Simulation summary

Crystal  Symmetry  System  Method  Result
PbS₂ (lead(IV) sulfide)  P-3m1  -  HSE06+D3  magnetic moment 0.00 μ_B/atom
Si₂BP  I-42d  temperature: 300, mass of: B, mass: 28.1  Boltzmann equation in r²SCAN, with B's mass set to 28.1  relative coherence contribution to the lattice thermal conductivity at 300 K (BTE, r2SCAN, one element's mass changed) 1.00 %; four-phonon scattering fraction for heat-carrying modes at 300 K from the Boltzmann transport equation with r2SCAN and an altered atomic mass for one element 4.0 %; phonon mean free path at 50% cumulative lattice thermal conductivity at 300 K (BTE, r2SCAN, one element's mass changed) 226.4 nm; BTE-calculated LTC along the a axis at 300 K using r2SCAN with one element assigned a different mass 127.95 W/(m·K); r2SCAN lattice thermal conductivity κ_lat in the b direction at 300 K from the Boltzmann transport equation with one element's mass altered 127.95 W/(m·K); c-axis lattice thermal conductivity at 300 K from the Boltzmann transport equation in r2SCAN with the atomic mass of one element altered 125.43 W/(m·K)